Q: What does r2SCAN give for NaAgBr2 (sodium silver bromide) in #166?
A: The density ρ is 4.78 g/cc, the energy above the lowest-energy combination of other phases is 11 meV atom⁻¹ and the atomisation energy per atom is 2.77 eV per atom.

Task: estimate the r2SCAN result for Ca2PbMoO6 (calcium lead molybdenum oxide) in #146.
Answer: density ρ 5.82 g/cc, energy above the lowest-energy combination of other phases 71 meV atom⁻¹ and atomisation energy per atom 5.44 eV per atom

Q: What does r²SCAN+rVV10 give for intermetallic SrPd2Bi2 in #11?
A: The density ρ is 9.50 g/cc, the energy above the lowest-energy combination of other phases is -15 meV atom⁻¹, the atomisation energy per atom is 3.82 eV per atom and the total density of states (TDOS) at E_F is 0.41 per eV per atom.

Q: What does r2SCAN give for intermetallic Ra3BaPt2 in #115?
A: The density ρ is 8.27 g/cc, the energy above the lowest-energy combination of other phases is 76 meV atom⁻¹, the atomisation energy per atom is 3.55 eV per atom and the total density of states (TDOS) at E_F is 0.51 per eV per atom.